NaCaP (F-43m) was studied in r2SCAN50, where its calculated band gap equals 4.7 eV.

Within DFT-LDA, C1 O2 (P4_2/mnm, tetragonal) (remark: doubtful) is found to have a hole mass (harmonic mean over directions) of 1.971 m_e.

Within v2-sregTM, In5 N2 Sb3 (Imm2, orthorhombic) (under an applied pressure of 3 GPa) is found to have a density of states within about 0.2 eV of the Fermi level of 0.263 states/eV per atom.

B3 W2 (Imm2, orthorhombic) (biaxially strained by +1% in the (100) plane, cell otherwise fixed) was studied in r2SCAN meta-GGA, where its density of states within about 0.2 eV of the Fermi level equals 0.258 states/eV per atom, its energy relative to the unstrained cell equals 4.637 meV/atom and its mean in-plane stress, positive in tension equals 7.663 GPa.

Within HISS+SOC, C4H12F4O2S2Sn2 (P-1, triclinic) (under an applied pressure of 6 GPa) is found to have a calculated band gap of 5.3 eV.

Within HSE06 hybrid DFT, Bi1 K2 Na1 (P6_3/mmc, hexagonal) is found to have a calculated band gap of 0.4 eV.

B1 Ir3 Sm1 (Pm-3m, cubic) was studied in TM (remark: doubtful: the run may have ended in a false, metastable or unconverged electronic or spin state), where its density of states within about 0.2 eV of the Fermi level equals 2.078 states/eV per atom, its spin polarisation near the Fermi level equals 75.54 % and its largest spin moment on one atom equals 5.097 μB.

Al5 Co1 Cu4 (C2/m, monoclinic) was studied in DFT (PBEsol) (remark: without LO-TO splitting), where its top optical phonon equals 384 cm⁻¹.

Within r2SCAN meta-GGA, Au1 Cd1 Sn1 (F-43m, cubic) is found to have an energy of formation of -0.2 eV per atom.

Within LMBJ, Li2 S6 Sc2 Si1 (Cc, monoclinic) (remark: doubtful) is found to have a mean electron mass of 3.44 electron masses.

Within HSE06 hybrid DFT, tetragonal BaTiO3 (P4mm, tetragonal) (under +5.4% shear between [100] and [001]) is found to have a calculated smallest direct gap of 4.086 eV, a median energy of the optical transitions of 9.382 eV, an energy relative to the unstrained cell of 10.76 meV/atom and a shear stress of 5.573 GPa. Experiment gives unstrained BaTiO3 (tetragonal, P4mm) a smallest direct gap of 3.13 eV (single crystal, 298 K, from k^2 extrapolation, optical absorption edge).

Hf1 Te6 Ti1 V1 (P3m1, trigonal) was studied in DFT-LDA, where its density of states within about 0.2 eV of the Fermi level equals 0.581 states/eV per atom, its spin polarisation near the Fermi level equals 37.54 % and its largest spin moment on one atom equals 1.244 μB.